{"formula": "NH2-covered SiO2(101) in the α-cristobalite phase with an areal density of 4.9 NH2/nm²", "case": "HfCl4 adsorbed, supercell area of 1.63 nm²", "xc": "rev-vdW-DF2//r2SCAN+rVV10", "remark": "not checked against measurements; the slab has a lower form; the surface is metastable, as it has a lower form", "adsorption energy for molecular (undissociated) adsorption, negative if favorable [eV]": -1.43}